Simulation summary

Crystal  System  Functional  Remark  Result
aqueous cleavage of the Si-O bond of Si(CH=CH2)(OH)2-OSiH3 (a cluster model of a low-k film or a silane's monolayer) by water (helped by H3PO4)  associative pathway, 3 additional explicit waters, etchant concentration 1 mol/L  ωB97M-V/SMD//B3LYP-D4  this method missed its lab check  Gibbs energy of the reactant complex relative to the separated reactants (25 °C) 12.8 kJ/mol; Gibbs energy of the first transition state relative to the separated reactants (Si-O forms, 25 °C) 68.5 kJ/mol; Gibbs energy of the first intermediate relative to the separated reactants (adduct, 25 °C) 65.3 kJ/mol; Gibbs energy of the second intermediate relative to the separated reactants (adduct, 25 °C) 87.9 kJ/mol; Gibbs energy of the third transition state relative to the separated reactants (Si-O breaks and H transfer, 25 °C) 90.4 kJ/mol; Gibbs energy of the product complex relative to the separated reactants (25 °C) 45.6 kJ/mol
the aqueous cleavage of the Si-N bond of SiH(OH)2-NHSiH3 (a cluster model of silicon nitride) by acid hydrolysis with H3O⁺  3 further explicit waters, etchant at 1 mol/L, associative path  PBE0-D3(BJ)/SMD//B3LYP-D4  this method missed its lab check  Gibbs energy of the reactant complex relative to the separated reactants (25 °C) 22.9 kJ/mol; Gibbs energy of the intermediate relative to the separated reactants (adduct, 25 °C) 22.1 kJ/mol; Gibbs energy of the second transition state relative to the separated reactants (Si-N breaks and H transfer, 25 °C) 25.5 kJ/mol; Gibbs energy of the product complex relative to the separated reactants (25 °C) -35.4 kJ/mol
aqueous cleavage of the Si-O bond of Si(CH3)-O at a corner of the cage Si4O6, whose other corners bear H (a cluster model of a low-k organosilicate) by F⁻  associative pathway, 3 additional explicit waters, etchant concentration 1 mol/L  r2SCAN-D4/SMD//B3LYP-D4  this method missed its lab check  Gibbs energy of the reactant complex relative to the separated reactants (25 °C) 37.6 kJ/mol; Gibbs energy of the first transition state relative to the separated reactants (Si-F forms, 25 °C) 40.9 kJ/mol; Gibbs energy of the intermediate relative to the separated reactants (adduct, 25 °C) 23.6 kJ/mol; Gibbs energy of the second transition state relative to the separated reactants (Si-O breaks, 25 °C) 31.3 kJ/mol; Gibbs energy of the product complex relative to the separated reactants (25 °C) -36.5 kJ/mol
H₃PO₄ attack on a Si(OSiH₃)(OH)F-OSiH₃ cluster representing SiO₂ with Si–O bond rupture in aqueous medium  associative pathway, 3 additional explicit waters, etchant concentration 1 mol/L  LC-ωPBE-D3(BJ)/SMD//B3LYP-D4  this method missed its lab check  Gibbs energy of the reactant complex relative to the separated reactants (25 °C) 9.6 kJ/mol; Gibbs energy of the first intermediate relative to the separated reactants (adduct, 25 °C) 36.6 kJ/mol; Gibbs energy of the second transition state relative to the separated reactants (H transfer, 25 °C) 49.9 kJ/mol; Gibbs energy of the second intermediate relative to the separated reactants (adduct, 25 °C) 51.2 kJ/mol; Gibbs energy of the third transition state relative to the separated reactants (Si-O breaks, 25 °C) 54.9 kJ/mol; Gibbs energy of the product complex relative to the separated reactants (25 °C) 29.3 kJ/mol
the aqueous cleavage of the Mo-O bond of MoO2(OH)-OMoO2OH (a cluster model of MoO3) by OH⁻  3 further explicit waters, etchant at 1 mol/L, hydrolysis  r2SCAN-D4/SMD//B3LYP-D4  this method missed its lab check; includes the metal's uptake of water; the metal may hold too few waters; forms with a further bridge, which can be much lower, were left out  Gibbs energy of the reactant complex relative to the separated reactants (25 °C) -110.7 kJ/mol; Gibbs energy of the transition state relative to the separated reactants (Mo-O breaks, 25 °C) -79.1 kJ/mol; Gibbs energy of the product complex relative to the separated reactants (25 °C) -93.3 kJ/mol
Si-Si bond cleavage in SiH(SiH₃)F-SiH₃ (a cluster model of silicon) by OH⁻ in aqueous solution  associative pathway, 3 additional explicit waters, etchant concentration 1 mol/L  ωB97M-V/SMD//B3LYP-D4  this method missed its lab check  Gibbs energy of the reactant complex relative to the separated reactants (25 °C) 34.3 kJ/mol; Gibbs energy of the first intermediate relative to the separated reactants (adduct, 25 °C) -20.0 kJ/mol; Gibbs energy of the second transition state relative to the separated reactants (Si-Si breaks, 25 °C) 2.6 kJ/mol; Gibbs energy of the second intermediate relative to the separated reactants (with the bond broken and a new group on the center, 25 °C) -5.3 kJ/mol; Gibbs energy of the product complex relative to the separated reactants (25 °C) -116.3 kJ/mol
aqueous oxidation of the Si-C bond of SiF3-CH3 (a cluster model of a low-k organosilicate) by H2O2 with F⁻  3 additional explicit water molecules, 1 M preassociated etchant, stepwise oxidation  LC-ωPBE-D3(BJ)/SMD//B3LYP-D4  this method missed its lab check  Gibbs energy of the reactant complex relative to the separated reactants (25 °C) 28.5 kJ/mol; Gibbs energy of the first transition state relative to the separated reactants (Si-O forms and H transfer, 25 °C) 38.3 kJ/mol; Gibbs energy of the intermediate relative to the separated reactants (adduct, 25 °C) 26.9 kJ/mol; Gibbs energy of the second transition state relative to the separated reactants (Si-O forms, C-O forms, Si-C breaks, O-O breaks and H transfer, 25 °C) 154.4 kJ/mol; Gibbs energy of the product complex relative to the separated reactants (25 °C) -348.7 kJ/mol
Si–O bond-breaking reaction in H₂SO₄-assisted aqueous hydrolysis of a low-k organosilicate, modeled by the Si(CH₃)(OH)₂-OSiH₃ cluster  extra explicit H2O: 3, etchant: 1 mol/L, preassociated, mechanism: associative  LC-ωPBE-D3(BJ)/SMD//B3LYP-D4  this method missed its lab check  Gibbs energy of the reactant complex relative to the separated reactants (25 °C) 21.1 kJ/mol; Gibbs energy of the first transition state relative to the separated reactants (Si-O forms, 25 °C) 73.9 kJ/mol; Gibbs energy of the first intermediate relative to the separated reactants (adduct, 25 °C) 67.7 kJ/mol; Gibbs energy of the second transition state relative to the separated reactants (H transfer, 25 °C) 66.7 kJ/mol; Gibbs energy of the second intermediate relative to the separated reactants (adduct, 25 °C) 66.9 kJ/mol; Gibbs energy of the third transition state relative to the separated reactants (Si-O breaks and H transfer, 25 °C) 79.4 kJ/mol
aqueous H₂O₂ oxidation of the Si-Ge bond in a Si(OSiH₃)₃-GeH₃ cluster representing SiGe with a native oxide layer  reactants plus 3 explicit H2O, etchant conc. 1 M, multistep oxidative route  PBE0-D3(BJ)/SMD//B3LYP-D4  this method missed its lab check  Gibbs energy of the reactant complex relative to the separated reactants (25 °C) 31.3 kJ/mol; Gibbs energy of the intermediate relative to the separated reactants (adduct, 25 °C) 100.1 kJ/mol; Gibbs energy of the second transition state relative to the separated reactants (Ge-O forms, Si-Ge breaks, O-O breaks and 2 H transfers, 25 °C) 104.9 kJ/mol; Gibbs energy of the product complex relative to the separated reactants (25 °C) -425.8 kJ/mol
HF₂⁻-induced splitting of SiHF₂-GeH₃ (SiGe model cluster) at its Si–Ge bond under aqueous conditions  associative pathway, 3 additional explicit waters, etchant concentration 1 mol/L  LC-ωPBE-D3(BJ)/SMD//B3LYP-D4  this method missed its lab check  Gibbs energy of the reactant complex relative to the separated reactants (25 °C) 29.8 kJ/mol; Gibbs energy of the first intermediate relative to the separated reactants (adduct, 25 °C) 0.0 kJ/mol; Gibbs energy of the second transition state relative to the separated reactants (Si-F forms and H transfer, 25 °C) 30.7 kJ/mol; Gibbs energy of the second intermediate relative to the separated reactants (adduct, 25 °C) 27.3 kJ/mol; Gibbs energy of the third transition state relative to the separated reactants (Si-Ge breaks, 25 °C) 60.4 kJ/mol; Gibbs energy of the third intermediate relative to the separated reactants (with the bond broken and a new group on the center, 25 °C) 15.8 kJ/mol
rupture of the Si–O linkage of Si(OH)₃-OH by the F⁻ anion with water as solvent  associative pathway, 3 additional explicit waters, etchant concentration 1 mol/L  r2SCAN-D4/SMD//B3LYP-D4  this method missed its lab check  Gibbs energy of the reactant complex relative to the separated reactants (25 °C) 0.5 kJ/mol; Gibbs energy of the first transition state relative to the separated reactants (Si-F forms, 25 °C) 32.0 kJ/mol; Gibbs energy of the intermediate relative to the separated reactants (adduct, 25 °C) 26.5 kJ/mol; Gibbs energy of the second transition state relative to the separated reactants (Si-O breaks and 2 H transfers, 25 °C) 61.9 kJ/mol; Gibbs energy of the product complex relative to the separated reactants (25 °C) 14.3 kJ/mol
aqueous-phase reaction of HCl with GeH₂(GeH₃)–OH (germanium cluster model) that breaks the Ge–O bond  extra explicit H2O: 3, etchant: 1 mol/L, preassociated, mechanism: associative  ωB97M-V/SMD//B3LYP-D4  this method missed its lab check  Gibbs energy of the reactant complex relative to the separated reactants (25 °C) 9.1 kJ/mol; Gibbs energy of the first transition state relative to the separated reactants (Ge-Cl forms and 2 H transfers, 25 °C) 23.8 kJ/mol; Gibbs energy of the intermediate relative to the separated reactants (adduct, 25 °C) -8.2 kJ/mol; Gibbs energy of the product complex relative to the separated reactants (25 °C) -7.3 kJ/mol